| crystal | space group | case | theory | remark | result |
|---|---|---|---|---|---|
| alpha-alumina | R-3c | vacancy-Cl pair (V_O–Cl_O), charge 0, spin 1/2, about C1 symmetry, nucleus: Cl with 4 Al at 2.17 to 2.33 Å, part of the defect, 2.27 Å from the atom with the most spin | r²SCAN on HSE06 geometries | - | eQV_zz/h for ³⁵Cl 14.8 MHz; Voronoi spin population of the atom 0.020 electrons |
| 4H-silicon carbide | - | O-Cl pair (O_i–Cl_C), 4H polytype, charge 0, spin 1/2, on the quasi-cubic site of C, about Cs symmetry, nucleus: Cl with 2 Si at 2.10 to 2.21 Å and 1 O at 2.29 Å, part of the defect, 2.21 Å from the atom with the most spin | DD-PBE0 on HSE06 geometries | - | eQV_zz/h for ³⁵Cl -28.6 MHz; Voronoi spin population of the atom 0.020 electrons |
| diamond (carbon) | - | Cl on a lattice site, charge 0, spin 3/2, about C2v symmetry, nucleus: Cl with 4 C at 1.72 to 2.05 Å, part of the defect, 2.05 Å from the atom with the most spin | PBEsol on HSE06 geometries | the ground state is unsure | eQV_zz/h for ³⁵Cl -51.0 MHz; Voronoi spin population of the atom 0.571 electrons |
| m-zirconia | - | Cl incorporated on the O sublattice, charge +2, spin 1/2, on the O site with 3 Zr at a mean 2.09 Å, about C1 symmetry, nucleus: Cl with 2 O at 2.40 to 2.60 Å and 4 Zr at 2.45 to 2.95 Å, part of the defect, 2.4 Å from the atom with the most spin | HSE06 | this charge is never the stable one | eQV_zz/h for ³⁵Cl -19.1 MHz; asymmetry parameter η 0.47; Voronoi spin population of the atom 0.160 electrons; s contribution to the site's PAW-sphere spin magnetisation 0.007 electrons; Np↑ − Np↓ in the atom's PAW sphere 0.131 electrons; d-orbital spin population in the atom's PAW sphere 0.003 electrons |